Computed values

According to rev-vdW-DF2, the loss of one H atom from adsorbed CH₃CNC(CH₂)CH₂ to the Co/Si-terminated CoSi₂(110) surface, leaving CH₂C(CH₂)NCCH₂* and H* (remark: this method missed its lab check; the surface itself rearranges) has an E$_{a}$ from the adsorbed reactant of 0.58 eV. According to RPBE//rev-vdW-DF2, SiH$_{4}$* → SiH$_{3}$* + H* on Si-terminated PtSi(011) (b < a < c) with 17.7 Pt nm⁻² preadsorbed (simulation cell of 1.58 nm² in the surface plane) (remark: an adsorbed state may be short-lived; it may split as it lands; the saddle has no imaginary mode on a rigid slab; the reactant is unbound in this method, so this means little) has an E$_{a}$ from the adsorbed reactant of 0.14 eV. According to r²SCAN+rVV10//rev-vdW-DF2, the reaction Ni(iPr-amd)2* → Ni(iPr-amd)* + iPr-amd* on Al-terminated NiAl(100) (iPr-amd: N,N'-diisopropylacetamidinate) (remark: the same calculation in rev-vdW-DF2 missed its lab check; an adsorbed state has a lower form, perhaps behind a barrier; the path may rise further; only an estimate, as no saddle converged) has an E$_{a}$ from the adsorbed reactant of 0.32 eV. At the rev-vdW-DF2 level, the reaction MoCp(CO)2(NO)* → MoCp(CO)2* + NO* on Mo(110) precovered with 11.4 O per nm² (simulation cell of 1.75 nm² in the surface plane) (remark: this method missed its lab check on clean surfaces' barriers; the layer rearranges into a higher form than its reference, and a lower one may exist; the layer has a lower arrangement that the search missed) shows an E$_{a}$ from the adsorbed reactant of 0.90 eV. At the rev-vdW-DF2 level, the reaction Al(CH3)* → Al* + CH3* on Al-terminated Al3Ti(110) precovered with 5.7 Al(CH3) per nm² (simulation cell of 1.4 nm² in the surface plane) (remark: this method missed its lab check on clean surfaces' barriers; the layer has a lower arrangement that the search missed; the barrier may be too high, as the path starts above the reactants' lowest state; the saddle has no imaginary mode on a rigid slab; the search may have missed a lower arrangement of the layer) shows an E$_{a}$ from the adsorbed reactant of 0.67 eV and a transition-state energy relative to that on the clean surface, both referenced to the gas phase of -0.19 eV. According to r²SCAN+rVV10//rev-vdW-DF2, the dissociation of adsorbed SiH$_{2}$I$_{2}$ into adsorbed SiH$_{2}$I and adsorbed I on the Si-terminated (011) surface of IrSi (b < a < c setting) precovered with 7.6 Si per nm² (simulation cell of 1.57 nm² in the surface plane) (remark: the same calculation in rev-vdW-DF2 missed its lab check on clean surfaces' barriers; DFT didn't follow the whole path) has an E$_{a}$ from the adsorbed reactant of 0.11 eV and an apparent activation energy relative to the gas-phase reactant of -0.51 eV. At the r²SCAN+rVV10//rev-vdW-DF2 level, CH$_{3}$CH(CH$_{3}$)OH(ads) → CH$_{3}$CH(CH$_{2}$)OH(ads) + H(ads) on MeCp-covered Ru(0001) (1.9 MeCp/nm²) (simulation cell of 1.59 nm² in the surface plane) (remark: the same calculation in rev-vdW-DF2 missed its lab check on clean surfaces' barriers) shows an E$_{a}$ from the adsorbed reactant of 0.74 eV. At the r²SCAN+rVV10//rev-vdW-DF2 level, CH$_{3}$CH(CH$_{3}$)C(CH$_{3}$)CH$_{3}$(ads) → CH$_{3}$C(CH$_{3}$)C(CH$_{3}$)CH$_{3}$(ads) + H(ads) on RuAl(110) with mixed Al/Ru termination (remark: the same calculation in rev-vdW-DF2 missed its lab check; the slab's lower magnetic state isn't used) shows an E$_{a}$ from the adsorbed reactant of 0.01 eV. According to optB88-vdW//rev-vdW-DF2, the decomposition of SiI$_{3}$OCH(CH$_{3}$)$_{2}$* into CH$_{3}$CH(CH$_{3}$)O* + SiI$_{3}$* on the Si-terminated (021) facet of TiSi$_{2}$ in the C49 structure (cell axes a < c < b) (remark: the same calculation in rev-vdW-DF2 missed its lab check; only an estimate, as no saddle converged; further bonds break past the saddle) has an E$_{a}$ from the adsorbed reactant of 0.19 eV and an apparent activation energy relative to the gas-phase reactant of -0.74 eV. According to RPBE//rev-vdW-DF2, scission of surface-bound CHC into surface-bound CH and a carbon adatom on Ir(100) has an E$_{a}$ from the adsorbed reactant of 1.35 eV. At the RPBE//rev-vdW-DF2 level, the reaction COH* → OH* + C* on Al-terminated D023-ZrAl3(110) (remark: the top lies below the separated reactants or products) shows an E$_{a}$ from the adsorbed reactant of -0.04 eV. According to RPBE//rev-vdW-DF2, the reaction Si3H8* → SiH3SiH2* + SiH3* on Ni-terminated δ-Ni2Si(100) (axes b < a < c) precovered with 2.9 PF3 per nm² (simulation cell of 1.05 nm² in the surface plane) (remark: the layer rearranges into a higher form than its reference, and a lower one may exist; an adsorbate has partly split; it may split as it lands; the barrier may be too low, as DFT didn't follow the whole path) has an E$_{a}$ from the adsorbed reactant of 0.32 eV. According to RPBE//rev-vdW-DF2, the reaction SiClI* → SiCl* + I* on Ni/Si-terminated NiSi(010) (axes b < a < c) has an E$_{a}$ from the adsorbed reactant of 0.25 eV. At the r²SCAN+rVV10//rev-vdW-DF2 level, the surface reaction CHCHCHCCHCH_ads → CHCHCCHCHC_ads + H_ads on single-crystal Rh(100) (remark: the same calculation in rev-vdW-DF2 missed its lab check) shows an E$_{a}$ from the adsorbed reactant of 0.60 eV. At the r²SCAN+rVV10//rev-vdW-DF2 level, the reaction Ni(CH2CHCH2)(Cp)* → Ni(CH2CCH2)(Cp)* + H* on Si-terminated NiSi2(111) precovered with 5.2 CH3 per nm² (simulation cell of 1.15 nm² in the surface plane) (remark: the same calculation in rev-vdW-DF2 missed its lab check on clean surfaces' barriers; DFT didn't follow the whole path) shows an E$_{a}$ from the adsorbed reactant of 1.90 eV and an apparent activation energy relative to the gas-phase reactant of 0.99 eV. According to r²SCAN+rVV10//rev-vdW-DF2, the reaction AlClI* → AlCl* + I* on Al-terminated Ni2Al3(10-11) (remark: the same calculation in rev-vdW-DF2 missed its lab check) has an E$_{a}$ from the adsorbed reactant of 0.02 eV. According to r²SCAN+rVV10//rev-vdW-DF2, the elementary reaction CHNH$_{2}$* → NH$_{2}$* + CH* on the Sc–Si termination of ScSi(010) (indices for a cell with c < a < b) (remark: the same calculation in rev-vdW-DF2 missed its lab check) has an E$_{a}$ from the adsorbed reactant of 0.58 eV. According to optB88-vdW//rev-vdW-DF2, the reaction AlCpI2* → AlI2* + (Cp)* on Al/Cu-terminated θ-CuAl2(101) (remark: the same calculation in rev-vdW-DF2 missed its lab check) has an E$_{a}$ from the adsorbed reactant of 0.56 eV and an apparent activation energy relative to the gas-phase reactant of -1.47 eV. At the r²SCAN+rVV10//rev-vdW-DF2 level, breakdown of Hf(NH$_{2}$)Br already adsorbed on Hf/N-terminated HfN(100) into HfBr* and NH$_{2}$* (remark: the same calculation in rev-vdW-DF2 missed its lab check) shows an E$_{a}$ from the adsorbed reactant of 1.64 eV. At the r²SCAN+rVV10//rev-vdW-DF2 level, the reaction SiH$_{3}$Cl* → SiH$_{3}$* + Cl* on Co/Si-terminated CoSi(100) precovered with 8.5 Cl per nm² (simulation cell of 1.17 nm² in the surface plane) (remark: the same calculation in rev-vdW-DF2 missed its lab check on clean surfaces' barriers; the surface itself rearranges; an adsorbed state may be short-lived; the saddle has no imaginary mode on a rigid slab; the layer rearranges into a higher form than its reference, and a lower one may exist; the slab's lower magnetic state isn't used) shows an E$_{a}$ from the adsorbed reactant of 3.39 eV. According to optB88-vdW//rev-vdW-DF2, the reaction Si2H6* → SiH3SiH2* + H* on Si-terminated MnP-type RhSi(011) (axes b < a < c) precovered with 4.4 CH2CHCH2 per nm² (simulation cell of 1.58 nm² in the surface plane) (remark: the same calculation in rev-vdW-DF2 missed its lab check on clean surfaces' barriers; an adsorbed state may be short-lived; the barrier may be too high, as the path starts above the reactants' lowest state; the layer rearranges into a higher form than its reference, and a lower one may exist; the saddle is mainly another motion than the bond's breaking) has an E$_{a}$ from the adsorbed reactant of 1.10 eV.